| crystal | symmetry | case | theory | remark | ionization potential [eV] | measured |
|---|---|---|---|---|---|---|
| β-silicon nitride (0001) surface | P63/m | d_slab = 5.8 Å | PW91 | - | 6.24 | - |
| InSbTe3 | R3m | ultrathin sheet, 1L | LDA | doubtful | 4.88 | - |
| 2H-tin disulfide | - | ultrathin sheet, 3 monolayers | PBE0@PBE | - | 7.60 | SnS2 (P-3m1): ionisation energy = 6.44 eV (single crystal, 300 K, slight surface contamination, possible band bending, XPS) |
| BiSbSeTe2 | - | sheet | PW91 | doubtful | 5.81 | - |
| calcium vanadium nitride (Ca2VN3) | C2/c | (001) surface plane, d_slab = 11.5 Å | PBE0 | - | 5.44 | - |
| BiSrS2F | - | ultrathin sheet | r2SCAN | - | 5.32 | - |
| Si3GeSn2 (11-20) surface | P3m1 | film thickness: 8.4 Å, termination: H | PBE | - | 4.68 | - |
| BiSb3Se3Te3 | Cm | ultrathin sheet, 2 monolayers | r2SCAN+D4 | - | 4.88 | - |